EtSH adsorbed on bare ZrN(100) (coverage 0.73 per nm², intact) was studied in rev-vdW-DF2 (remark: the same calculation in r2SCAN+rVV10 missed its lab check), where its E_ads (negative for stable adsorption) equals -0.86 eV.

Al on Ge's site next to Si on Ge's site in α-quartz GeO2 (space group P3121) (charge 0, spin 1/2, about C1 symmetry, nucleus: O with 1 Si at 1.60 Å and 1 Al at 1.70 Å, 2.72 Å from the atom with the most spin) was studied in r2SCAN on HSE06 geometries (remark: HSE06, which gave the structure, may spread the hole too far), where its quadrupolar coupling constant χ of oxygen-17 equals -3.34 MHz and its Voronoi spin population of the atom equals 0.070 electrons.

Within r2SCAN+rVV10, the band of the Si-N stretch of NH2 bonded to Si (mixed with the motion of the slab's own bonds; 2 modes per cell) at the reacting site after the step N-H* + Ru(EtCp)(dmpd) → N-Ru(EtCp)* + Hdmpd (dmpd = 2,4-dimethylpentadienyl) on β-Si3N4(0001) with 6.0 NH2/nm² and 6.0 NH/nm² (1.5 nm² cell) (remark: such values missed their lab check in r2SCAN+rVV10; the product may have lower forms) is found to have a harmonic frequency ω of the band's lowest-frequency mode of 855 cm⁻¹ and an ω_harm (highest mode of the band) of 861 cm⁻¹.

A complex of a carbon substitutional on oxygen and a tantalum substitutional on hafnium in hafnium(IV) oxide (space group Pca21, #29) (charge +3, at a 3-fold site of O, C1 symmetry) was studied in HSE06 at r2SCAN's lattice, where its average distance between the defect C atom and 2 neighboring O atoms equals 1.478 angstrom.